Calculated properties

Pd3Ag2Sn (space group Cmmm), (010) surface, 12.3 Å film
functional: PET-OMat-S (machine-learned potential)
surface energy per unit area: 1.10 J m⁻²

Ba4CaZn (space group P4/mmm), (110) surface, 8.7 Å film
functional: AM05
surface energy per unit area: 0.57 J m⁻²

Ag2AuGaF6 (space group C2/m), (010) surface, 4.3 Å film
functional: WC
remark: doubtful: it includes the strain energy of another functional's geometry
surface energy per unit area: 0.36 J m⁻²

Ta2Ni3Zn (space group P63/mmc), (10-10) surface, 4.2 Å film
functional: DFT-r2SCAN
surface energy per unit area: 2.71 J m⁻²

IrMg3Y3Zn2(10-10) slab (space group P-62m), 18.5 Å slab
functional: r²SCAN+SOC
remark: doubtful: it includes the strain energy of another functional's geometry
surface energy per unit area: 1.14 J m⁻²

AgF4Pd(001) slab (space group P21/c), 5.6 Å slab
functional: DFT-r2SCAN
surface energy per unit area: 0.43 J m⁻²

ordered Mg0.5Zn0.5O(100) slab (space group Pna21), 14.1 Å slab
functional: PBEsol+D3
remark: doubtful: it includes the strain energy of another functional's geometry
surface energy per unit area: 1.62 J m⁻²

Ag2In(001) slab (space group Cmcm), 12.0 Å slab
functional: DFT (LDA)
remark: doubtful: it includes the strain energy of another functional's geometry
surface energy per unit area: 0.91 J m⁻²

B2C2Sm(101) slab (space group P4/mbm), 6.1 Å slab
functional: DFT-PBEsol
surface energy per unit area: 1.97 J m⁻²

Ga4PtY(110) slab (space group Cmcm), 4.1 Å slab
functional: DFT-HSE06
remark: doubtful: it includes the strain energy of another functional's geometry
surface energy per unit area: 1.18 J m⁻²

CuMnSe3Sr(010) slab (space group P21/m), 5.9 Å slab
functional: BEEF-vdW
remark: doubtful: it includes the strain energy of another functional's geometry
surface energy per unit area: 0.49 J m⁻²

AuGa(11-20) slab (space group P63/mmc), 3.8 Å slab
functional: PET-OMat-S (machine-learned potential)
surface energy per unit area: 0.63 J m⁻²

CrGaMn2(110) slab (space group P4/mmm), 4.0 Å slab
functional: DFT-r2SCAN
surface energy per unit area: 1.99 J m⁻²

CuGe2Mg2Ni(010) slab (space group Ibam), 6.2 Å slab
functional: MACE-MPA-0 (machine-learned potential)
surface energy per unit area: 0.66 J m⁻²

AuMgSb(110) slab (space group F-43m), 13.7 Å slab
functional: SevenNet-l3i5 (machine-learned potential)
surface energy per unit area: 0.40 J m⁻²

AuCu(101) slab (space group I41/amd), 10.3 Å slab
functional: DFT-PBEsol
surface energy per unit area: 1.65 J m⁻²

Ag3Au(010) slab (space group C2/m), 4.3 Å slab
functional: r²SCAN+D3(BJ)
surface energy per unit area: 1.41 J m⁻²

Cr3V5(110) slab (space group P4/mmm), 4.1 Å slab
functional: DFT-PBEsol
surface energy per unit area: 3.09 J m⁻²

Ag2LaLiP2(10-10) slab (space group P-3m1), 7.4 Å slab
functional: PET-OMAD-S (machine-learned potential)
surface energy per unit area: 1.10 J m⁻²

K2Se5(110) slab (space group C2/m), 12.3 Å slab
functional: DFT (LDA)
remark: doubtful: it includes the strain energy of another functional's geometry
surface energy per unit area: 0.28 J m⁻²

Ca2SnTe3 (space group Immm), (010) surface, 9.5 Å film
functional: r²SCAN+rVV10+SOC
remark: doubtful: it includes the strain energy of another functional's geometry
surface energy per unit area: 0.44 J m⁻²

perovskite GaLuO3(100) slab (space group Pnma), 5.5 Å slab
functional: DFT-r2SCAN
surface energy per unit area: 1.49 J m⁻²

Ba4LaMg5(110) slab (space group P4/mmm), 8.9 Å slab
functional: DFT-HSE06
remark: doubtful: it includes the strain energy of another functional's geometry
surface energy per unit area: 0.48 J m⁻²

CaCuGa2Pt(100) slab (space group P4/nmm), 8.5 Å slab
functional: SG4
remark: doubtful: it includes the strain energy of another functional's geometry
surface energy per unit area: 1.16 J m⁻²

Mg3YZn3(0001) slab (space group P63/m), 6.8 Å slab
functional: DFT-HSE06
remark: doubtful: it includes the strain energy of another functional's geometry
surface energy per unit area: 0.95 J m⁻²

Cu5Ta(101) slab (space group P4/mmm), 7.8 Å slab
functional: DFT-r2SCAN
surface energy per unit area: 2.02 J m⁻²

BaRh4Sn6(001) slab (space group I-42m), 14.4 Å slab
functional: PET-OMAD-S (machine-learned potential)
surface energy per unit area: 0.92 J m⁻²

Co2LaZn5(010) slab (space group Immm), 10.8 Å slab
functional: r²SCAN+rVV10
surface energy per unit area: 1.51 J m⁻²

Al4Ir2LaPd(10-10) slab (space group R-3m), 4.9 Å slab
functional: PET-OMAD-S (machine-learned potential)
surface energy per unit area: 1.46 J m⁻²

B2La2N3Ni2Y(100) slab (space group I4/mmm), 3.6 Å slab
functional: DFT (LDA)
remark: doubtful: it includes the strain energy of another functional's geometry
surface energy per unit area: 1.69 J m⁻²

KNaZnSe2 (space group C2/c), (001) surface, 10.8 Å film
functional: DFT-HSE06
surface energy per unit area: 0.25 J m⁻²

Ag2LaZn2(100) slab (space group I4/mmm), 4.3 Å slab
functional: HSE12s
remark: doubtful: it includes the strain energy of another functional's geometry
surface energy per unit area: 0.87 J m⁻²